First-principles data

compound; space group; system; theory; remark; result
cubic SrTiO3; Pm-3m; Ga on Ti's site, in the growth that favours it most, with chemical potentials relative to the elements of -3.88 eV for Ga and -8.87 eV for Ti; r2SCAN with HSE06 band edges; not checked against measurements; defect formation energy at the valence band maximum (q = +1) 0.83 eV
Co substituting for Cu at the coincidence interface of Al-terminated θ-CuAl2(001) with Ti(0001); -; area per solute 1.08 nm², surface cell ratio 3:15, relative rotation 15°, residual Ti strain 0.1% / -3.6%; r2SCAN; "not checked against measurements; an idealized interface, with no sites tried inside the Ti; the partner has distorted; the host has moments that may be an artifact; the interface was relaxed in a higher electronic state; the conductor would break within itself first; the fracture surfaces are metastable"; ΔE_seg (substitutional in bulk CuAl2 → Ti fracture surface, negative means binding) 1.80 eV
W(110) (clean surface); -; C atom (bonded to H, 2 C and Ru, and to W of the surface) of intact adsorbed Ru(EtCp)2, θ = 0.88 nm⁻²; RPBE ΔSCF on r2SCAN+rVV10 geometries; "its lab check passed, but had no case like this; partly dissociated, with a bond stretched by over 18%"; BE(C 1s) relative to the Fermi edge with single-line experimental calibration 284.26 eV
cubic gallium phosphide; -; silver-for-gallium substitution, lowest formation energy configuration for each q; DD-r2SCAN; "the spin is unsure; not checked against measurements"; "lowest principal elastic dipole moment at charge 0 (positive sign: defect expands the lattice) -0.3 eV; second-largest principal component of the elastic dipole tensor for charge state 0 (positive if the defect expands the lattice) 0.6 eV; largest principal value of the elastic dipole tensor in charge state 0 (positive for lattice expansion) 7.3 eV"
ordered Hf0.5Zr0.5O2; Pc, no. 7; strontium-for-hafnium substitution, net magnetization 2 μB (q = +2), 1 μB (q = +1); HISS; "the same atoms are lower as another defect; the host also self-traps holes; such barriers missed their lab check, and real ones can be far lower"; "classical h⁺ capture barrier (CCD curve crossing, q_initial = +1) 0.02 eV; hole capture barrier from Marcus theory (initial charge state +1) 0.03 eV"
amorphous In-Zn oxide (In:Zn = 1:2); -; "Zn atom (with a share of the trapped electrons; neighbours O at 1.96, 2.01 and 2.04 Å; nearest metal In at 2.61 Å; 1.57 Å from the defect) at an O vacancy (charge 0; the missing O was bonded to 1 In and 3 Zn; nearest metals Zn at 1.6 Å, In at 1.6 Å, Zn at 2.2 Å, Zn at 2.8 Å and In at 3.3 Å)"; LAK ΔSCF on r2SCAN geometries; "not checked against measurements; a learned potential made the glass; it may ionize in a larger cell"; Zn 2p chemical shift in binding energy, referenced to the average of all Zn sites in the defect-free film -0.20 eV
cubic AuAl2 (purple plague); Fm-3m, no. 225; boron at an interstitial site, energetically preferred kick-out site, B on the Au site with the Au atom pushed off-lattice, B coordinated by 8 Al, B2H6 as B source, H2 as by-product; r2SCAN; "not checked against measurements; the lowest interstitial has a host atom off its site, which may take a high barrier to reach"; "solution energy E_sol excluding zero-point energy 2.92 eV; ZPE-corrected solution energy 2.54 eV"
reaction of SiClI3 with HI to form SiI4 and HCl in the gas phase; -; -; transition-state theory with Eckart tunneling on r2SCAN-D4//ωB97X-D3(BJ); the same calculation in ωB97M-V missed its lab check on rates; "decadic logarithm of the reaction rate constant in cm³ per molecule per second at 100 °C in the high-pressure limit -36.4; decadic logarithm of the reaction rate constant in cm³ per molecule per second at 200 °C in the high-pressure limit -31.5; decadic logarithm of the reaction rate constant in cm³ per molecule per second at 300 °C in the high-pressure limit -28.4; decadic logarithm of the reaction rate constant in cm³ per molecule per second at 400 °C in the high-pressure limit -26.1"
interstitial H in amorphous In-Hf oxide (In:Hf = 5:1); -; 155-atom sample no. 5; r2SCAN + transition-state theory; "a learned potential made the glass; the activation energy is too high, to judge by measurements on In-Ga-Zn oxides"; "activation energy E_a for diffusion of the defect with charge +1 between 100 and 400 °C 0.91 eV; log10 of the diffusion prefactor in cm²/s (charge +1, 100 to 400 °C) -2.1"
zero-bias junction of w-Al0.67Sc0.33N(0001) with Ti-terminated TiN(111) on both sides; -; 8 cation planes thick, ordered alloy with zigzag chains of the rarer cation, rock-salt TiN strained to fit the film, abrupt single-domain model, with Hf in place of all the outermost cations at its top interface, polarized toward the top interface; r2SCAN+rVV10; not checked against measurements; average out-of-plane polar cation–anion displacement in the bulk 0.50 Å
tetragonal Ta2Si (ditantalum silicide); I4/mcm, no. 140; free-standing (110) nanofilm (thickness 1.6 nm), 15 atomic planes, both surfaces ending in Ta 0.75 Å above the adjacent Si plane as cut; r2SCAN; this method missed its lab check on elements' work functions; electron work function 4.03 eV
Rh(111) (clean surface); -; "C atom (in C4CrO4; bonded to O and Cr, and to Rh of the surface; C-O 1.17 Å, C-Cr 2.02 Å, C-surface Rh 2.03 Å) of reacted Cr(CO)6 (split into C4CrO4 (on Rh) and 2 × CO (on Rh)), θ = 1.01 nm⁻²"; PBEsol ΔSCF on r2SCAN+rVV10 geometries; "its lab check passed, but had no case like this; other products may be lower"; BE(C 1s) relative to the Fermi edge with single-line experimental calibration 285.18 eV